DFT results

At the r2SCAN+rVV10 level, the band of the skeletal bend at CH bonded to two C and Ru (mixed with the antisymmetric Ru-C stretch of CH bonded to two C and Ru; the lower in wavenumber of 2 such; 2 modes per cell) at the reacting site before the step O-Ru(C5H5)* + H2O + H2O → O-Ru(OH)* + CpH + H2O (earlier: RuCp2 binds at O-H and loses Cp as CpH) on α-cristobalite SiO2(101) surface with 4.9 single silanol groups per nm² (1.6 nm² cell) shows a relative weight of the specified vibration in the band of 59 %.